Q: What does r2SCAN on r2SCAN+rVV10 geometries give for a surface Mo atom (bonded to 10 Mo, and to F of the adsorbate; 0.1 Å above the adsorbate-free surface's top heavy atom; one of 5 alike) beside intact adsorbed WF6 on bare Mo(110) (coverage 0.89 per nm²) (remark: partly dissociated, with a bond stretched by over 18%; at best metastable, as a reacted form is lower)?
A: The Bader charge of Mo (ground state) is 0.23 e, the Bader charge of Mo (with the core hole, counting its charge) is -0.21 e and the range of the initial-state Mo 3d5/2 shifts over the like atoms (highest less lowest) is 0.05 eV.